TaNbO5 (space group #11), +1.6% biaxial strain in the (001) plane by PBE → maximum first-shell bond length around niobium 2.232 Å, strain perpendicular to the (001) plane -1.279 %